{"formula": "Ti₂HfSn₃O₉", "sg": "Cmmm", "case": "pressure: 2 GPa", "xc": "DFT-PBE", "theoretical band gap E_g [eV]": 1.5}
{"formula": "MoWO₆", "sg": "Pm", "case": "+2% (001) biaxial strain", "xc": "PBE0@PBE", "theoretical band gap E_g [eV]": 4.0}
{"formula": "SnGeHf₂O₆", "case": "atomically thin sheet, in-plane strain: +0.5%, biaxial", "xc": "PBE0@PBE", "theoretical band gap E_g [eV]": 5.1}
{"formula": "CoAl4", "sg": "Ccce", "case": "on the lattice of PdAl4", "xc": "DFT (r2SCAN)", "theoretical band gap E_g [eV]": 0.0}
{"formula": "InScN₂", "sg": "Pm", "xc": "hybrid DFT (HSE06)", "theoretical band gap E_g [eV]": 2.7}
{"formula": "SiC₂", "sg": "P3̄m1", "xc": "DFT-PBEsol", "remark": "doubtful: the gap is so narrow that the bands may be crossed or inverted", "theoretical band gap E_g [eV]": 0.0}
{"formula": "Nb₃AsP₂", "sg": "C2", "case": "-1.6% (001) biaxial strain", "xc": "optB88-vdW", "theoretical band gap E_g [eV]": 0.0}
{"formula": "Ge₂STe", "sg": "Cm", "case": "-2% (100) biaxial strain", "xc": "HSE06@PBE", "theoretical band gap E_g [eV]": 0.5}